DFT results

At the r2SCAN+D3(BJ) level, Pt₂PdSe₆ (space group P3̄1m) (ordered P3̄1m structure with 33% unlike-atom pairs) shows a formation energy per atom of -0.40 eV per atom. At the SevenNet-l3i5 (machine-learned potential) level, Au₇Ni₂ (space group P3̄1m) shows a formation energy per atom of 0.13 eV per atom. At the PBEsol level, AuPd2Sn2 (space group Pmma) shows a formation energy per atom of -0.44 eV per atom. According to PET-OMat-S (machine-learned potential), TiPt₃S₈ (space group P3̄m1) (remark: doubtful: it includes the strain energy of another functional's geometry) has a formation energy per atom of -0.59 eV per atom. At the rev-vdW-DF2 level, ZrVW (space group Imma) (remark: doubtful: it includes the strain energy of another functional's geometry) shows a formation energy per atom of -0.08 eV per atom. At the LAK level, Ga4PAsSb2 (space group I-42m) (remark: doubtful: it includes the strain energy of another functional's geometry) shows a formation energy per atom of -0.34 eV per atom. At the rev-vdW-DF2 level, GaGeSb (space group P3̄m1) (remark: doubtful: it includes the strain energy of another functional's geometry) shows a formation energy per atom of -0.02 eV per atom. At the mBEEF level, D022 VPd₃ (space group I4/mmm) (remark: doubtful: it includes the strain energy of another functional's geometry) shows a formation energy per atom of -0.34 eV per atom. According to PET-OMat-S (machine-learned potential), Ba₂AgAl (space group R3m) has a formation energy per atom of -0.18 eV per atom. According to r²SCAN, Pb4Si7C (space group P3m1) has a formation energy per atom of 0.67 eV per atom. According to optB86b-vdW, Ag4Sb (space group C2/m) (remark: doubtful: it includes the strain energy of another functional's geometry) has a formation energy per atom of 0.04 eV per atom. At the HSE06 level, Fr₄MgP₂ (space group R3̄m) shows a formation energy per atom of -0.28 eV per atom. At the r2SCAN+D4 level, C₈H₆N₂O₂Se₄ (space group P1̄) shows a formation energy per atom of -0.10 eV per atom. According to BLYP, Sn₆Te₅Se (space group C2/m) (remark: doubtful: it includes the strain energy of another functional's geometry) has a formation energy per atom of -0.22 eV per atom. At the N12 level, Dy₂CuO₄ (space group I4/mmm) (remark: doubtful: it includes the strain energy of another functional's geometry) shows a formation energy per atom of -2.43 eV per atom. According to PBEsol+D3(BJ), C₆H₂F₄ (space group P2₁/c) (remark: doubtful: it includes the strain energy of another functional's geometry) has a formation energy per atom of -0.63 eV per atom. According to PBEsol, TiFePd2 (space group I4/mmm) has a formation energy per atom of -0.42 eV per atom. According to AM05, YAuTe₂ (space group P3̄m1) has a formation energy per atom of -0.76 eV per atom. According to PBEsol, Ti₅Mn₄Co (space group P4/mmm) has a formation energy per atom of -0.34 eV per atom. At the r²SCAN level, Sr₂AuZn (space group P2₁/m) shows a formation energy per atom of -0.52 eV per atom. According to r²SCAN, LiS (space group P6₃/mmc) has a formation energy per atom of -1.10 eV per atom. According to SevenNet-0 (machine-learned potential), Ti₃Ni₂In₃ (space group P6̄2m) has a formation energy per atom of -0.33 eV per atom. At the BEEF-vdW level, LiCoC₄O₄ (space group I4̄m2) (remark: doubtful: it includes the strain energy of another functional's geometry) shows a formation energy per atom of -0.80 eV per atom. At the PBEsol level, BaLaTi2O6 (space group P4/mmm) shows a formation energy per atom of -3.28 eV per atom. At the PET-OMAD-S (machine-learned potential) level, SrPb₂Te₃ (space group P3̄m1) shows a formation energy per atom of -0.81 eV per atom. At the PBEsol level, Cs₂SH₂Br₄ (space group I4/mmm) shows a formation energy per atom of -0.66 eV per atom. According to PET-MAD-S 1.6 (machine-learned potential), Nb₄TiSe₈Te₂ (space group P3m1) (remark: doubtful: it includes the strain energy of another functional's geometry) has a formation energy per atom of -0.93 eV per atom. At the PBEsol level, CuAgPO3 (space group Pc) shows a formation energy per atom of -1.17 eV per atom. At the PBEsol level, LuInSe₂ (space group R3̄m) shows a formation energy per atom of -1.23 eV per atom. At the PBEsol level, RuRh₂Ga₃ (space group P4/mmm) shows a formation energy per atom of -0.62 eV per atom. At the AM05 level, LaPdGa (space group P6̄m2) shows a formation energy per atom of -0.80 eV per atom. According to LAK, Hf₄WCN₄ (space group I4mm) (remark: doubtful: it includes the strain energy of another functional's geometry) has a formation energy per atom of -1.27 eV per atom.